Computed values

K3RuH7 in Fmm2, no. 42
functional: DFT (r2SCAN)
formation energy from the elements: -0.3 eV atom⁻¹

PdAu8Zn2 in C2/m
functional: DFT (r2SCAN)
formation energy from the elements: -0.1 eV atom⁻¹

ScCo2P2 in I4/mmm, no. 139
functional: DFT (r2SCAN)
formation energy from the elements: -1.0 eV atom⁻¹

Cu2AlBr6 in Ibam, no. 72
functional: r²SCAN+rVV10
formation energy from the elements: -0.7 eV atom⁻¹

Ir2VAl in P4/mmm, no. 123
functional: DFT (r2SCAN)
formation energy from the elements: -0.8 eV atom⁻¹

Mg3Cu7Si4 in C2/m, no. 12
functional: DFT (r2SCAN)
formation energy from the elements: -0.1 eV atom⁻¹

TiPSe in Immm, no. 71
functional: DFT (r2SCAN)
formation energy from the elements: -1.1 eV atom⁻¹

Ba4AsOTe in Cmcm, no. 63
functional: r²SCAN+rVV10
formation energy from the elements: -1.8 eV atom⁻¹

Ba6Ti2Nb10Si8O51 in P1, no. 1
functional: DFT (r2SCAN)
formation energy from the elements: -3.1 eV atom⁻¹

CuMgAs2O7 in P21/c
functional: r²SCAN+U
formation energy from the elements: -1.7 eV atom⁻¹

Y2ScRu in Pnma
functional: DFT (r2SCAN)
formation energy from the elements: -0.3 eV atom⁻¹

Sr2ZnUO6 in P21/c
functional: DFT (r2SCAN)
formation energy from the elements: -3.0 eV atom⁻¹

NaLiMnTe2 in P3m1
functional: r²SCAN+rVV10
formation energy from the elements: -0.9 eV atom⁻¹

La2MnAgN in P4/mmm, no. 123
functional: DFT (r2SCAN)
formation energy from the elements: -0.7 eV atom⁻¹

Fe6NiGe in C2/m, no. 12
functional: DFT (r2SCAN)
formation energy from the elements: 0.0 eV atom⁻¹

La3RuBi in Pnma, no. 62
functional: r²SCAN+rVV10
formation energy from the elements: -0.7 eV atom⁻¹

C24H8 in Cmc21, no. 36
functional: r²SCAN+rVV10
formation energy from the elements: 0.6 eV atom⁻¹

Fr2NaAmCl6 in Fm-3m, no. 225
functional: r²SCAN+rVV10
formation energy from the elements: -2.4 eV atom⁻¹

Rb4CdNp3O12 in Im-3m, no. 229
functional: DFT (r2SCAN)
formation energy from the elements: -2.7 eV atom⁻¹

Rh in R-3m, no. 166
functional: DFT (r2SCAN)
formation energy from the elements: 0.0 eV atom⁻¹

LaYAu2 in Amm2, no. 38
functional: DFT (r2SCAN)
formation energy from the elements: -0.9 eV atom⁻¹

La3YAl4 in P4/mmm, no. 123
functional: DFT (r2SCAN)
formation energy from the elements: -0.4 eV atom⁻¹

NdMnAsO in P4/nmm, no. 129
functional: DFT (r2SCAN)
formation energy from the elements: -2.1 eV atom⁻¹

Ti3Ta2MoB4 in Amm2, no. 38
functional: DFT (r2SCAN)
formation energy from the elements: -0.7 eV atom⁻¹

CuAl2AsSe2 in I-4m2, no. 119
functional: DFT (r2SCAN)
formation energy from the elements: -0.7 eV atom⁻¹

YPtCuAl2 in I4mm, no. 107
functional: DFT (r2SCAN)
formation energy from the elements: -0.8 eV atom⁻¹

Sr2NiPd4Sb3 in P-4m2, no. 115
functional: DFT (r2SCAN)
formation energy from the elements: -0.7 eV atom⁻¹

In3Te4 in P-43m
functional: r²SCAN+rVV10
formation energy from the elements: -0.3 eV atom⁻¹

Rb2Tl2GeO4 in P21/m
functional: r²SCAN+rVV10
formation energy from the elements: -1.5 eV atom⁻¹

LiBa2Ge3 in Fddd, no. 70
functional: DFT (r2SCAN)
formation energy from the elements: -0.7 eV atom⁻¹

Mg6SnBi2 in Immm, no. 71
functional: r²SCAN+rVV10
formation energy from the elements: -0.1 eV atom⁻¹

Y7Co3 in P21
functional: DFT (r2SCAN)
formation energy from the elements: 0.0 eV atom⁻¹